DFT results

* gaseous LaI3: PBE0-D3(BJ) La-L bond length (L bound through I) 2.948 angstrom, q_IAO of the central La 0.96 e, net Bader charge on the La center 1.92 e